Computed values

| compound | space group | system | functional | remark | result |
|---|---|---|---|---|---|
| (101)-oriented AlW2V3 surface | P4/mmm | 11.7 Å film | DFT-HSE06 | - | density of states N(E) averaged over approximately EF ± 0.2 eV 0.632 states/eV per atom |
| ZnCd2Se3 | - | slab model of the (110) surface, about 8 Å thick ({21-30} on the underlying hexagonal axes), with Te for the outermost Se | DFT-HSE06 | - | conduction band minimum below the vacuum level 3.64 eV |
| (11-20)-oriented Al6Cu3Mn surface | P3m1 | 6.1 Å film | DFT-HSE06 | doubtful: it includes the strain energy of another functional's geometry | E_surf 1.08 J/m² |
| (11-20)-oriented NaSe surface | P63/mmc | 7.0 Å film | DFT-r2SCAN | - | E_surf 0.40 J/m² |
| (010)-oriented Sn2ZnSr surface | P21/m | 11.3 Å film | DFT-PBEsol | - | theoretical energy band gap 0.00 eV |
| (010)-oriented K2CsBr3 surface | Immm | 13.7 Å film | PBEsol+D3(BJ) | - | ionization energy 5.82 eV |
| ZnAg2AsS4 | I-4 | - | DFT-r2SCAN | - | a-axis lattice constant 5.781 Å; c 10.64 Å |
| Ga2Pd9NiMn2 | Cm | far pair | DFT-PBEsol | - | density of states N(E) averaged over approximately EF ± 0.4 eV 0.885 states/eV per atom; spin polarization near the Fermi level 7.26 %; total magnetic moment per cell 16.17 μ_B; largest local spin magnetic moment μ_spin 3.786 μ_B |
| AuCaSrSi3 | Fmmm | Pt-for-Au substitution (Pt_{Au}), 1 in 4 | r2SCAN+SOC | - | density of states N(E) averaged over approximately EF ± 0.4 eV 0.240 states/eV per atom |
| (110)-oriented Al5Pd4Co surface | P4/mmm | 8.5 Å film | HISS | - | theoretical energy band gap 0.00 eV |
| AlGa2BiN4 | Ama2 | - | DFT-r2SCAN | - | optical transition energy (median) 5.574 eV |
| Al3SrSi | I4mm | neutral Sr-site vacancy (V_{Sr}), 45-atom cell, from the pure elements | PET-MAD-S 1.6 (machine-learned potential) | - | formation energy E_f 2.41 eV |
| AlGa2N3 | P31m | In-for-Ga substitution (In_{Ga}) (site 1 of 2), 1 in 12 | DFT-r2SCAN | - | a-axis lattice constant 5.499 Å; c 5.158 Å; doped-site bond distance d_avg, averaged over the 4 nearest neighbours 2.105 Å; volume change per atom 1.886 % |
| ordered Sn0.2Ge0.8Te | Cm | Bi-for-Te substitution (Bi_{Te}) (site 5 of 5), 1 in 15 | DFT-PBEsol | - | theoretical maximum bandgap in the neighbourhood of the Fermi energy 0.272 eV; theoretical E_LUMO − E_HOMO 0.000 eV |
| AgAlO2 | P63/mmc | Pb substituting for Ag, 1 in 8 | DFT-HSE06 | - | theoretical E_LUMO − E_HOMO 0.000 eV |
| (001)-oriented aragonite CaCO3 surface | - | 15.9 Å film | DFT-PBEsol | - | ionization energy 5.07 eV |